First-principles data

Crystal, Space group, System, Method, Remark, Result
Ti4CoAl3, No. 8, -, rev-vdW-DF2, -, electronic DOS in a window of about ±0.2 eV centered on the Fermi energy 0.991 states/eV per atom
(11-20) LaTlSSe surface, No. 160, 8.6 Å film, PBEsol, -, ionization potential (IP) 4.35 eV
Mn2AlSi, -, "film with its surfaces parallel to the (100) planes, about 8 Å thick (on the ordered crystal's own axes), with In for the outermost Al", LDA, -, net magnetic moment μ 1.13 μ_B/atom
double perovskite La2ZnPtO6, -, "S substituting for O (SO) (site 3 of 3), 1 in 24", PBEsol, -, substitution energy 2.88 eV
Ta5W3, No. 123, "neutral antisite W on the Ta sublattice (WTa) (site 2 of 3), 32-atom cell", AM05, -, electronic DOS in a window of about ±0.4 eV centered on the Fermi energy 0.867 states/eV per atom
Au7CuIn2Sb2, No. 12, "neutral antisite Cu on the In sublattice (CuIn), 24-atom cell", PBEsol, -, average nearest-neighbor outward relaxation at the defect site -0.094 angstrom; maximum change in position of a host atom 0.235 angstrom
TlMnAlF6, P312, "neutral O interstitial, 27-atom cell, from the pure elements", HSE06, doubtful: it includes the strain energy of another functional's geometry, E_f 2.08 eV
(001) RhAsS surface, No. 198, 11.5 Å film, PBEsol, -, surface energy per unit area 1.33 J/m²
(110) Zr2Pd2AlSb surface, No. 122, 8.8 Å film, HSE06, doubtful, WF 3.88 eV
K4CdBi2, No. 166, -, HSE06, -, calculated band-gap energy 0.83 eV
IrNi3CuAl5, No. 99, -, PBEsol, -, lowest zone-centre optic mode frequency (negative when imaginary) 78.05 cm⁻¹
FeZn2, I41/amd, "(001) surface, 21.8 Å film", r2SCAN, -, WF 4.37 eV